Calculated properties

At the r2SCAN meta-GGA level, an O atom (bonded to 3 In and 1 Zn; 2.97 Å from the defect) at an O vacancy (charge 0; the missing O was bonded to 1 In and 2 Ga; nearest metals Ga at 1.7 Å, Ga at 1.8 Å, In at 2.6 Å, In at 3.2 Å and Zn at 3.5 Å) in amorphous In-Ga-Zn oxide (In:Ga:Zn = 2:3:1) (remark: such values missed their lab check; a learned potential made the glass) shows a ¹⁷O quadrupole coupling constant (C_Q) of 2.27 MHz and an EFG asymmetry parameter η of 0.44. According to HSE06 on r²SCAN geometries, an O atom (bonded to 3 In; 2.91 Å from the defect) at an O vacancy holding two H (charge +2; as one H on metal and a hydroxyl; the missing O was bonded to 1 In and 3 Zn; nearest metals In at 1.9 Å, Zn at 2.2 Å, Zn at 2.2 Å, Zn at 2.3 Å and In at 3.3 Å) in amorphous ternary oxide containing indium and zinc in a mole ratio of 1 to 3 (remark: such values missed their lab check; a learned potential made the glass) has a ¹⁷O quadrupole coupling constant (C_Q) of 5.06 MHz. At the HSE06 on r²SCAN geometries level, an O atom (bonded to 3 In and 1 Zn at 2.04 to 2.40 Å) in amorphous ternary oxide containing indium and zinc in a mole ratio of 1 to 2 (melt-quench model no. 4, without defects) (remark: such values missed their lab check; a learned potential made the glass) shows a ¹⁷O quadrupole coupling constant (C_Q) of 4.77 MHz. According to r2SCAN meta-GGA, an O atom (bonded to 1 In and 3 Zn at 1.96 to 2.12 Å) in amorphous ternary oxide containing indium and zinc in a mole ratio of 1 to 5 (melt-quench model no. 6, without defects) (remark: such values missed their lab check; a learned potential made the glass; the sign means little, as η is near 1) has a ¹⁷O quadrupole coupling constant (C_Q) of 1.02 MHz and an EFG asymmetry parameter η of 0.95. At the LAK on r²SCAN geometries level, an O atom (bonded to 2 Ga and 1 Zn; 3.08 Å from the defect) at interstitial H (charge +1; as a hydroxyl; nearest metals Ga at 2.3 Å, Ga at 2.6 Å, In at 2.7 Å, Zn at 3.0 Å and Ga at 3.2 Å) in a-InGaZnO (In:Ga:Zn = 1:4:1) (remark: such values missed their lab check; a learned potential made the glass; the sign means little, as η is near 1) shows a ¹⁷O quadrupole coupling constant (C_Q) of 4.45 MHz. According to r2SCAN meta-GGA, an O atom (bonded to 2 In and 1 Ga at 1.83 to 2.33 Å) in amorphous In-Ga oxide (In:Ga = 2:1) (defect-free, quenched sample 7) (remark: such values missed their lab check; a learned potential made the glass) has a ¹⁷O quadrupole coupling constant (C_Q) of -3.21 MHz and an EFG asymmetry parameter η of 0.68. At the LAK on r²SCAN geometries level, an O atom (bonded to 1 In and 2 Ga; 2.43 Å from the defect) at an O vacancy holding two H (charge +2; as one H on metal and a hydroxyl; the missing O was bonded to 1 In and 2 Ga; nearest metals Ga at 1.9 Å, In at 2.2 Å, Ga at 2.5 Å, Ga at 2.8 Å and Ga at 3.6 Å) in amorphous ternary oxide containing indium and gallium in a mole ratio of 1 to 2 (remark: such values missed their lab check; a learned potential made the glass) shows a ¹⁷O quadrupole coupling constant (C_Q) of -3.18 MHz. At the HSE06 on r²SCAN geometries level, an O atom (bonded to 2 In and 1 Ga at 1.86 to 2.13 Å) in amorphous ternary oxide containing indium and gallium in a mole ratio of 1 to 5 (melt-quench model no. 8, without defects) (remark: such values missed their lab check; a learned potential made the glass) shows a ¹⁷O quadrupole coupling constant (C_Q) of 5.40 MHz. According to HSE06 on r²SCAN geometries, an O atom (bonded to 3 In and 1 Zn; 4.00 Å from the defect) at an O vacancy with one H 2.2 Å away (charge -1; as H on metal; the missing O was bonded to 1 Ga and 2 Zn; the metals nearest to the vacant site are In at 1.6 Å, In at 1.8 Å, Ga at 2.5 Å, Zn at 2.6 Å and Zn at 3.2 Å) in a-InGaZnO (In:Ga:Zn = 2:1:3) (remark: such values missed their lab check; a learned potential made the glass; the structure isn't a minimum in HSE06; metals trap two of the electrons, and in HSE06 such forms are almost never as stable as charge +1; includes a lasting rearrangement of the glass) has a ¹⁷O quadrupole coupling constant (C_Q) of 4.18 MHz. According to r2SCAN meta-GGA, an O atom (bonded to 4 Zn at 1.89 to 2.03 Å) in amorphous ternary oxide containing indium and zinc in a mole ratio of 2 to 1 (melt-quench model no. 6, without defects) (remark: such values missed their lab check; a learned potential made the glass) has a ¹⁷O quadrupole coupling constant (C_Q) of 3.24 MHz and an EFG asymmetry parameter η of 0.20. At the r2SCAN meta-GGA level, an O atom (bonded to 2 In, 1 Ga and 1 Zn; 3.17 Å from the defect) at interstitial H (charge +1; as a hydroxyl; nearest metals Zn at 2.5 Å, In at 2.8 Å, In at 2.9 Å, In at 3.0 Å and In at 3.0 Å) in a-InGaZnO (In:Ga:Zn = 10:1:1) (remark: such values missed their lab check; a learned potential made the glass; the structure isn't a minimum in HSE06; includes a lasting rearrangement of the glass) shows a ¹⁷O quadrupole coupling constant (C_Q) of 2.73 MHz and an EFG asymmetry parameter η of 0.67. According to LAK on r²SCAN geometries, an O atom (bonded to 2 Ga and 1 Zn; 2.89 Å from the defect) at an O vacancy (charge +2; the missing O was bonded to 3 Ga; nearest metals Ga at 2.1 Å, Ga at 2.1 Å, Ga at 2.6 Å, Ga at 2.8 Å and Zn at 2.9 Å) in amorphous ternary oxide containing gallium and zinc in a mole ratio of 2 to 1 (remark: such values missed their lab check; a learned potential made the glass) has a ¹⁷O quadrupole coupling constant (C_Q) of 5.41 MHz. At the HSE06 on r²SCAN geometries level, an O atom (bonded to 3 Ga; 2.87 Å from the defect) (the lower in coupling of 2 such) at an O vacancy holding one H (charge +1; as H on metal; the missing O was bonded to 3 Ga and 1 Zn; nearest metals Ga at 1.7 Å, Ga at 2.1 Å, Ga at 2.3 Å, Zn at 2.8 Å and Ga at 3.5 Å) in amorphous ternary oxide containing gallium and zinc in a mole ratio of 5 to 1 (remark: such values missed their lab check; a learned potential made the glass) shows a ¹⁷O quadrupole coupling constant (C_Q) of 5.66 MHz. According to r2SCAN meta-GGA, an O atom (neighbours Zn at 1.95 Å (which has 4 O), In at 2.07 Å (5 O), In at 2.14 Å (6 O), In at 2.25 Å (5 O); 2.55 Å from the defect) at an O vacancy (charge 0; the missing O was bonded to 3 In and 1 Zn; nearest metals Zn at 1.6 Å, In at 2.0 Å, In at 2.0 Å, In at 2.9 Å and In at 3.1 Å) in amorphous In-Zn oxide (In:Zn = 1:1) (remark: such values missed their lab check; a learned potential made the glass; the sign means little, as η is near 1) has a ¹⁷O quadrupole coupling constant (C_Q) of -1.56 MHz and an EFG asymmetry parameter η of 1. At the r2SCAN meta-GGA level, an O atom (neighbours In at 2.12 Å (which has 5 O), In at 2.23 Å (6 O), In at 2.40 Å (6 O), In at 2.43 Å (6 O); 1.73 Å from the defect) at an O vacancy with one H 4.1 Å away (charge +1; as H on metal; the missing O was bonded to 4 In; the metals nearest to the vacant site are In at 2.2 Å, In at 2.3 Å, In at 2.5 Å, In at 2.7 Å and Zn at 2.9 Å) in amorphous ternary oxide containing indium and zinc in a mole ratio of 5 to 1 (remark: such values missed their lab check; a learned potential made the glass; the sign means little, as η is near 1) shows a ¹⁷O quadrupole coupling constant (C_Q) of 1.40 MHz and an EFG asymmetry parameter η of 0.82. According to r2SCAN meta-GGA, an O atom (bonded to 2 In and 1 Ga; 3.95 Å from the defect) at an O vacancy with one H 2.2 Å away (charge -1; as H on metal; the missing O was bonded to 4 In; the metals nearest to the vacant site are In at 1.8 Å, In at 2.0 Å, In at 2.4 Å, In at 2.6 Å and In at 3.7 Å) in a-InGaZnO (In:Ga:Zn = 3:1:1) (remark: such values missed their lab check; a learned potential made the glass; it may ionize in a larger cell; metals trap two of the electrons, and in HSE06 such forms are almost never as stable as charge +1) has a ¹⁷O quadrupole coupling constant (C_Q) of 5.00 MHz and an EFG asymmetry parameter η of 0.52.